First-principles data

| Formula | Space group | Case | Theory | Result |
|---|---|---|---|---|
| YNiSn intermetallic | Pnma | (101) surface plane, without spin polarization | r2SCAN meta-GGA | work function φ 3.18 eV |
| rubidium silver hafnium sulfide Rb₂Ag₂HfS₄ | C222 | - | r²SCAN+rVV10 | mass per unit volume 4.77 g/cm^3; energy above the convex hull of competing phases 14 meV per atom; cohesive energy 4.19 eV/atom |